DFT results

- VPt2Te6 in C2/m: PBE+D3(BJ) mean bond length between the Te site and its 3 nearest neighbours 2.707 Å
- MgInTe2I in P2/m: DFT-PBEsol mean bond length between the Te site and its 3 nearest neighbours 2.857 Å
- ZrSn2PtTe8 in C2/m: DFT-r2SCAN mean bond length between the Te site and its 3 nearest neighbours 2.899 Å
- InGaTe2 in Pm: PBE+D3(BJ) mean bond length between the Te site and its 3 nearest neighbours 2.773 Å
- HfZrTi2Te8 in P2/m: r²SCAN+D3(BJ) mean bond length between the Te site and its 3 nearest neighbours 2.827 Å
- Sn3PtTe8 in C2/m: PBE+D3(BJ) mean bond length between the Te site and its 3 nearest neighbours 2.948 Å
- VSn2NbTe8 in P2/m: PBE+D3(BJ) mean bond length between the Te site and its 3 nearest neighbours 2.856 Å